At the LDA+SOC level, cubic F$_6$InK$_2$Na (Fm$\bar{3}$m, cubic) shows a highest Gamma-point phonon wavenumber of the calculated cell of 553.6 cm^-1.